Calculations on CoF<sub>6</sub>Mg [#163] with r2SCAN+U (remark: without LO-TO splitting) yield a highest zone-center phonon of 701 cm⁻¹.
With r2SCAN, we obtain for LaN<sub>5</sub>Si<sub>3</sub> [#19] (for T = 600 K) a lattice thermal conductivity of 4.3 W/(m K), an isotopically pure lattice thermal conductivity of 4.3 W/(m K), a lattice thermal conductivity in 100 nm grains of 3.1 W/(m K), a lattice thermal diffusivity of 1.5 mm²/s, an isochoric heat capacity of 2.96 MJ/(m³ K) and a heat capacity weighted anharmonic linewidth percent of frequency of 1.8.
With r2SCAN, we obtain for hexagonal BaI<sub>2</sub> (remark: signs depend on the cell's orientation) a second-harmonic coefficient (d11) of -1.18 pm/V.
Calculations on Ba<sub>2</sub>BiMgSb [#36] with r2SCAN+rVV10 and r2SCAN yield an elastic constant (C44) of 14.8 GPa, an elastic constant (C55) of 24.5 GPa and an elastic constant (C66) of 26.3 GPa.
With r2SCAN, we obtain for the In 3d photoelectron line of AgInS<sub>2</sub> [#166] (reference: indium, in space group 139) a binding energy from the valence band top of 444.02 eV, a binding energy shift of 0.12 eV, an initial state part of the shift of -0.58 eV and a screening part of the shift of 0.70 eV.
Calculations on kalsilite (KAlSiO4) [P63] with r2SCAN yield a highest polar longitudinal frequency of 1129 cm-1.
With r2SCAN, we obtain for Bi<sub>6</sub>O<sub>19</sub>Sr<sub>4</sub> [#197] an electronic permittivity of 4.47, an ionic permittivity of 9.56, a refractive index of 2.11, a birefringence of 0.000, a reflectance below the gap of 0.128 and an electronic polarisability of 58.7 Å³ per formula unit.
With r2SCAN+U, we obtain for Ni<sub>2</sub>O<sub>4</sub>Zn [#88] (for T = 300 K) a frequency below which heat is carried in 100 nm grains (50%) of 103 cm-1 and a frequency below which heat is carried in 100 nm grains (90%) of 261 cm-1.